With GGA-PBEsol, we obtain for the band of the Si-O stretch of OH bonded to Hf and Si (one mode per cell) at the reacting site before the step O-H* + O-HfCl3* → (O)2HfCl2* + HCl (earlier: HfCl4 binds at O-H and loses Cl as HCl) on a-SiO<sub>2</sub> (4.1 OH/nm²) (1.5 nm² cell) (remark: not checked against measurements; one small patch, and a learned potential made the glass) an IR intensity per cell from the dynamic dipole normal to the surface of 16 km/mol.
Calculations on the band of the Si-H stretch of SiH3 bonded to Si (the higher in wavenumber of 2 such; one mode per cell) at the reacting site after the step Si2H6(g) → Si2H5* + H* (at the two atoms of one dimer (bare Si and bare C)) on clean Si(001)-2×1 (2.4 nm² cell) with GGA-PBEsol (remark: not checked against measurements; the product may have lower forms; rough, from few k-points) yield an integrated IR absorption intensity per cell, summed over both in-plane polarisations of 25 km/mol.